Task: estimate the r2SCAN+rVV10 result for the reaction Si2H5* + H* → SiH2* + SiH4(g) (elimination from an adsorbed fragment; the group's SiH3 leaves with the other site's H, and its Si atom bonds to that site) at two bonded surface atoms (Si-Si2H5 and Si-H) on otherwise H-covered Si(110) (1.25 nm² cell) (remark: its k-points omit Γ, so the gap may be too wide).
Answer: energy of the slab's lowest unoccupied state relative to the vacuum level after reaction and removal of any gas-phase product -3.18 eV